Calculated properties

ordered In$_{0.75}$Ga$_{0.25}$N in P$\bar{4}$3m by PET-OMAD-S (machine-learned potential) -> VRH shear modulus G 60.18 GPa, E$_{Hill}$ 158.0 GPa, Γ-point frequency of the computational cell's topmost phonon branch 590.9 cm-1, enthalpy of mixing ΔH$_{mix}$ from the F$\bar{4}$3m end members GaN and InN 26.93 meV atom⁻¹, Poisson's ratio (Hill) 0.313, H$_{V}$ (empirical estimate) 9.087 GPa
La$_{2}$CdO$_{2}$ in I4/mmm by PET-OMat-S (machine-learned potential) -> VRH shear modulus G 27.45 GPa, E$_{Hill}$ 69.05 GPa, C11 102.6 GPa, C12 43.36 GPa, C13 27.62 GPa, C33 54.16 GPa
Cd$_{2}$SiSeS$_{3}$ in P1 by PET-OMAD-S (machine-learned potential) -> VRH shear modulus G 18.86 GPa, E$_{Hill}$ 48.04 GPa, Poisson's ratio (Hill) 0.274, longitudinal wave speed c$_{L}$ in a polycrystal 3.715 km/s, transverse acoustic velocity v$_{T}$ in polycrystalline form 2.074 km/s, θ$_{D}$ from elastic constants 241.2 K
Y$_{2}$CS in R3m by DFT (PBEsol) -> VRH shear modulus G 65.98 GPa, E$_{Hill}$ 165.2 GPa, C11 203.9 GPa, C12 69.69 GPa, C13 51.81 GPa
B$_{2}$GaAl$_{2}$N$_{5}$ in I$\bar{4}$m2 by PET-OMAD-S+D3(BJ) (machine-learned potential) -> VRH shear modulus G 155.1 GPa, E$_{Hill}$ 386.2 GPa, C11 503.1 GPa, C12 60.94 GPa, C13 173.9 GPa, C33 457.6 GPa
CsSnSb in R3m by PET-OMat-S+D3(BJ) (machine-learned potential) -> VRH shear modulus G 13.26 GPa, E$_{Hill}$ 33.36 GPa, C11 40.53 GPa, C12 15.57 GPa, C13 12.80 GPa, C33 42.75 GPa
Ta$_{2}$VSi$_{6}$ in C222 by PET-OMat-S (machine-learned potential) -> VRH shear modulus G 128.5 GPa, E$_{Hill}$ 311.4 GPa, Poisson's ratio (Hill) 0.211, longitudinal wave speed c$_{L}$ in a polycrystal 6.798 km/s, transverse acoustic velocity v$_{T}$ in polycrystalline form 4.113 km/s, θ$_{D}$ from elastic constants 560.0 K
RbMg$_{4}$P$_{2}$As in P4/mmm by PET-OMat-S+D3(BJ) (machine-learned potential) -> VRH shear modulus G 21.53 GPa, E$_{Hill}$ 53.96 GPa, C11 92.59 GPa, C12 17.37 GPa, C13 12.87 GPa, C33 62.67 GPa